[r2SCAN meta-GGA] ordered YSe₀.₂S₀.₈ (space group C2/m): single-crystal elastic constant C46 = -29.3 GPa
[r2SCAN meta-GGA] Y₄N₂S₃ (space group C2/m): single-crystal elastic constant C11 = 145 GPa, single-crystal elastic constant C12 = 59.7 GPa, single-crystal elastic constant C13 = 50.5 GPa, single-crystal elastic constant C22 = 176 GPa, single-crystal elastic constant C23 = 45.4 GPa, single-crystal elastic constant C33 = 142 GPa
[r2SCAN+rVV10] CH₅NaO₆P₂ (space group P2₁/c): single-crystal elastic constant C46 = -0.2 GPa
[r2SCAN meta-GGA] ZrCo5P2 (space group Immm): single-crystal elastic constant C44 = 77.1 GPa, single-crystal elastic constant C55 = 174 GPa, single-crystal elastic constant C66 = 135 GPa
[r2SCAN+U] WAlCa₂O₆ (space group P2₁/c): single-crystal elastic constant C11 = 308 GPa, single-crystal elastic constant C12 = 138 GPa, single-crystal elastic constant C13 = 130 GPa, single-crystal elastic constant C22 = 282 GPa, single-crystal elastic constant C23 = 126 GPa, single-crystal elastic constant C33 = 324 GPa
[r2SCAN meta-GGA] SnGa₃Pd₄Y₂ (space group P-4m2): single-crystal elastic constant C11 = 131 GPa, single-crystal elastic constant C12 = 94.0 GPa, single-crystal elastic constant C13 = 108 GPa, single-crystal elastic constant C33 = 160 GPa, single-crystal elastic constant C44 = 43.3 GPa, single-crystal elastic constant C66 = 35.8 GPa
[r2SCAN meta-GGA] La3Y3Al22 (space group Cm): single-crystal elastic constant C44 = 59.1 GPa, single-crystal elastic constant C55 = 34.3 GPa, single-crystal elastic constant C66 = 58.8 GPa, single-crystal elastic constant C15 = 8.1 GPa, single-crystal elastic constant C25 = -0.9 GPa, single-crystal elastic constant C35 = -3.1 GPa
[r2SCAN+rVV10] C₁₄H₂₈CuN₂O₁₂S₂ (space group P-1): single-crystal elastic constant C11 = 37.3 GPa, single-crystal elastic constant C12 = 17.3 GPa, single-crystal elastic constant C13 = 9.1 GPa, single-crystal elastic constant C22 = 30.3 GPa, single-crystal elastic constant C23 = 15.3 GPa, single-crystal elastic constant C33 = 25.9 GPa
[r2SCAN meta-GGA] SnGaIr₂Sr (space group P4/nmm): single-crystal elastic constant C11 = 174 GPa, single-crystal elastic constant C12 = 80.8 GPa, single-crystal elastic constant C13 = 101 GPa, single-crystal elastic constant C33 = 163 GPa, single-crystal elastic constant C44 = 24.9 GPa, single-crystal elastic constant C66 = 38.0 GPa
[r2SCAN+rVV10] Bi₄CuLa₂ (space group P-4m2): single-crystal elastic constant C11 = 110 GPa, single-crystal elastic constant C12 = 55.2 GPa, single-crystal elastic constant C13 = 36.2 GPa, single-crystal elastic constant C33 = 83.2 GPa, single-crystal elastic constant C44 = 29.0 GPa, single-crystal elastic constant C66 = 51.1 GPa
[r2SCAN meta-GGA] Ta4Mn3Ru (space group Pmmm): single-crystal elastic constant C44 = 173 GPa, single-crystal elastic constant C55 = 107 GPa, single-crystal elastic constant C66 = 104 GPa
[r2SCAN meta-GGA] AlY₃Ge₃ (space group Cmcm): single-crystal elastic constant C11 = 157 GPa, single-crystal elastic constant C12 = 47.3 GPa, single-crystal elastic constant C13 = 55.1 GPa, single-crystal elastic constant C22 = 171 GPa, single-crystal elastic constant C23 = 36.0 GPa, single-crystal elastic constant C33 = 156 GPa
[r2SCAN meta-GGA] Ag2MnSnS4 (space group Pmn21): single-crystal elastic constant C11 = 76.7 GPa, single-crystal elastic constant C12 = 43.6 GPa, single-crystal elastic constant C13 = 39.7 GPa, single-crystal elastic constant C22 = 75.5 GPa, single-crystal elastic constant C23 = 47.0 GPa, single-crystal elastic constant C33 = 94.2 GPa
[r2SCAN meta-GGA] samarium oxyfluoride (space group Pnma): single-crystal elastic constant C11 = 174 GPa, single-crystal elastic constant C12 = 81.1 GPa, single-crystal elastic constant C13 = 114 GPa, single-crystal elastic constant C22 = 211 GPa, single-crystal elastic constant C23 = 121 GPa, single-crystal elastic constant C33 = 250 GPa
[r2SCAN meta-GGA] Sn₃RuLa₄ (space group Pmm2): single-crystal elastic constant C11 = 84.0 GPa, single-crystal elastic constant C12 = 43.8 GPa, single-crystal elastic constant C13 = 38.0 GPa, single-crystal elastic constant C22 = 82.2 GPa, single-crystal elastic constant C23 = 35.9 GPa, single-crystal elastic constant C33 = 109 GPa
[r2SCAN meta-GGA] body-centered tetragonal indium: single-crystal elastic constant C11 = 50.9 GPa, single-crystal elastic constant C12 = 32.7 GPa, single-crystal elastic constant C13 = 42.8 GPa, single-crystal elastic constant C33 = 41.8 GPa, single-crystal elastic constant C44 = 3.7 GPa, single-crystal elastic constant C66 = 5.9 GPa; vs lab value: C11 = 45.35 GPa (tetragonal, single crystal, 300 K, adiabatic), C12 = 39.5 GPa (single crystal, 293 K), C13 = 41.51 GPa (bct, single crystal, 300 K), C33 = 44.4 GPa (single crystal, 293 K), C44 = 6.51 GPa (tetragonal, single crystal, 300 K, adiabatic), C66 = 12.07 GPa (single crystal, 300 K)
[r2SCAN meta-GGA] Sr2Zn3 (space group Immm): single-crystal elastic constant C11 = 84.0 GPa, single-crystal elastic constant C12 = 30.9 GPa, single-crystal elastic constant C13 = 9.8 GPa, single-crystal elastic constant C22 = 34.8 GPa, single-crystal elastic constant C23 = 20.1 GPa, single-crystal elastic constant C33 = 64.2 GPa
[r2SCAN meta-GGA] Co₂La (space group R3m): single-crystal elastic constant C11 = 136 GPa, single-crystal elastic constant C12 = 80.2 GPa, single-crystal elastic constant C13 = 39.6 GPa, single-crystal elastic constant C33 = 117 GPa, single-crystal elastic constant C44 = 27.6 GPa, single-crystal elastic constant C14 = 6.2 GPa
[r2SCAN+rVV10] germanium diarsenide (space group Pbam): single-crystal elastic constant C44 = 11.2 GPa, single-crystal elastic constant C55 = 34.1 GPa, single-crystal elastic constant C66 = 15.4 GPa
[r2SCAN+rVV10] C₈H₁₂Br₂O (space group P-1): single-crystal elastic constant C24 = 1.1 GPa, single-crystal elastic constant C25 = -0.6 GPa, single-crystal elastic constant C26 = 0.7 GPa, single-crystal elastic constant C34 = 0.2 GPa, single-crystal elastic constant C35 = -1.3 GPa, single-crystal elastic constant C36 = 0.9 GPa
[r2SCAN meta-GGA] stannite-type CCdTS: single-crystal elastic constant C11 = 92.9 GPa, single-crystal elastic constant C12 = 63.7 GPa, single-crystal elastic constant C13 = 60.9 GPa, single-crystal elastic constant C33 = 90.6 GPa, single-crystal elastic constant C44 = 34.4 GPa, single-crystal elastic constant C66 = 40.1 GPa
[r2SCAN meta-GGA] Tutton salt Tl₂Zn(SO₄)₂·6H₂O: single-crystal elastic constant C44 = 8.9 GPa, single-crystal elastic constant C55 = 13.4 GPa, single-crystal elastic constant C66 = 5.7 GPa, single-crystal elastic constant C15 = -6.8 GPa, single-crystal elastic constant C25 = 0.4 GPa, single-crystal elastic constant C35 = -2.4 GPa
[r2SCAN meta-GGA] Pd₂LaP₂ (space group I4/mmm): single-crystal elastic constant C11 = 197 GPa, single-crystal elastic constant C12 = 82.7 GPa, single-crystal elastic constant C13 = 106 GPa, single-crystal elastic constant C33 = 206 GPa, single-crystal elastic constant C44 = 74.7 GPa, single-crystal elastic constant C66 = 43.7 GPa
[r2SCAN+rVV10] ordered La₄Sb₁.₅As₁.₅ (space group C2): single-crystal elastic constant C44 = 26.9 GPa, single-crystal elastic constant C55 = 42.3 GPa, single-crystal elastic constant C66 = 25.2 GPa, single-crystal elastic constant C15 = -4.8 GPa, single-crystal elastic constant C25 = -8.1 GPa, single-crystal elastic constant C35 = -5.9 GPa
[r2SCAN meta-GGA] Ca4Au5Zn3 (space group Pm): single-crystal elastic constant C46 = -0.7 GPa
[r2SCAN meta-GGA] La2AuO4 (space group Cmce): single-crystal elastic constant C44 = 16.5 GPa, single-crystal elastic constant C55 = 15.2 GPa, single-crystal elastic constant C66 = 7.2 GPa
[r2SCAN meta-GGA] WVTa₂ (space group Fm-3m): single-crystal elastic constant C11 = 326 GPa, single-crystal elastic constant C12 = 142 GPa, single-crystal elastic constant C44 = 82.7 GPa
[r2SCAN meta-GGA] Al₈Ir₂W (space group Immm): single-crystal elastic constant C11 = 320 GPa, single-crystal elastic constant C12 = 84.3 GPa, single-crystal elastic constant C13 = 126 GPa, single-crystal elastic constant C22 = 261 GPa, single-crystal elastic constant C23 = 104 GPa, single-crystal elastic constant C33 = 273 GPa
[r2SCAN+U] FeSr₂TeO₆ (space group P-1): single-crystal elastic constant C11 = 217 GPa, single-crystal elastic constant C12 = 87.4 GPa, single-crystal elastic constant C13 = 99.3 GPa, single-crystal elastic constant C22 = 221 GPa, single-crystal elastic constant C23 = 94.3 GPa, single-crystal elastic constant C33 = 230 GPa
[r2SCAN meta-GGA] Cs₂Mg(H₂P₂O₇)₂·2H₂O (space group P-1): single-crystal elastic constant C45 = 1.8 GPa, single-crystal elastic constant C46 = 1.0 GPa, single-crystal elastic constant C56 = 1.5 GPa
[r2SCAN+rVV10] C6H8Cu2Mo3N6O10 (space group P-1): single-crystal elastic constant C11 = 45.1 GPa, single-crystal elastic constant C12 = 17.3 GPa, single-crystal elastic constant C13 = 28.6 GPa, single-crystal elastic constant C22 = 45.7 GPa, single-crystal elastic constant C23 = 25.9 GPa, single-crystal elastic constant C33 = 60.1 GPa
[r2SCAN+rVV10] Tl₃BSe₃ (space group P2₁/m): single-crystal elastic constant C11 = 26.6 GPa, single-crystal elastic constant C12 = 16.5 GPa, single-crystal elastic constant C13 = 17.6 GPa, single-crystal elastic constant C22 = 36.0 GPa, single-crystal elastic constant C23 = 14.8 GPa, single-crystal elastic constant C33 = 43.4 GPa